DFT results

180-degree domain wall lying in (010) in ferroelectric Pca21 Hf0.5Zr0.5O2, with the tetragonal pattern reversed and the polar layers in register, which is locally Pbca, cations ordered in planes that alternate along c by HSE06 on r²SCAN+rVV10 geometries (remark: not checked against measurements) => calculated E_gap (of a single domain, on the supercell's k-mesh) 5.62 eV, calculated E_gap (with the walls, on the supercell's k-mesh) 5.58 eV, VBM shift relative to a single domain -0.01 eV, conduction band offset relative to a single domain -0.06 eV
single water molecule introduced into a-In2O3 (remaining whole or reacting to form two -OH groups), at a site beside a void where it rests at charge 0 as two hydroxyls, with O bonded to In at 2.15 Å, In at 2.17 Å, In at 2.19 Å, and O bonded to In at 2.14 Å, In at 2.17 Å by r2SCAN (remark: a learned potential made the glass; not checked against measurements, and a related check on crystals missed; one site in one model) => relative energy of the two-OH form (intact molecule taken as zero) -1.08 eV